Calculated properties

Q: What does DFT (r2SCAN) give for a Ga atom (bonded to 5 O; 2.10 Å from the defect) at an O vacancy (charge +2; the missing O was bonded to 1 In, 1 Ga and 2 Zn; nearest metals Zn at 2.0 Å, Ga at 2.1 Å, Zn at 2.1 Å, In at 2.9 Å and Zn at 3.1 Å) in reduced-density amorphous InGaZnO4 (ρ = 4.75 g cm⁻³) (remark: not checked against measurements; a learned potential made the glass; without the cell's charged background, about 0.2 eV higher per unit of positive charge; with the core hole its sign may differ)?
A: The initial-state Ga 1s core-level shift (CLS) from the mean Ga binding energy in the defect-free film is 0.79 eV and the initial-state contribution to the Ga 1s binding energy shift, referenced to the same atom with no defect present is 0.45 eV.